We ran DFT-PBE on YGa3N4 (Pm) and found that its average volume per atom is 13.3 Å³ per atom.
When Al3PAs2 (P3m1) is calculated with DFT-PBE, the average volume per atom is 22.6 Å³ per atom.
We ran DFT-r2SCAN on NaBiTi2O6 (P4mm) and found that its average volume per atom is 12.5 Å³ per atom.
We ran DFT-PBE on RuGeO4 (Cmmm) and found that its average volume per atom is 10.4 Å³ per atom.
When GeAs2S2Te2 (I-4m2) is calculated with DFT-PBEsol, the average volume per atom is 22.6 Å³ per atom.
When W2Mo2S5Se3 (Pm) is calculated with PET-OMat-S+D3(BJ) (machine-learned potential), the average volume per atom is 18.5 Å³ per atom.
When GaAlSe3 (Pmn21) is calculated with PBE+D3(BJ), the average volume per atom is 25.8 Å³ per atom.
We ran PBE+D3(BJ) on SbVSe4 (P-6m2) (-1% biaxial strain in the (0001) plane) and found that its average volume per atom is 21.9 Å³ per atom.